{"compound": "Cu4RuY5", "space_group": "P4/mmm", "method": "PBEsol", "average DOS within approximately ±0.2 eV of the Fermi level [states/eV per atom]": 0.633}
{"compound": "Au4Si", "space_group": "C2221", "system": "(100) surface, 11.7 Å film", "method": "r2SCAN+SOC", "average DOS within approximately ±0.2 eV of the Fermi level [states/eV per atom]": 0.210}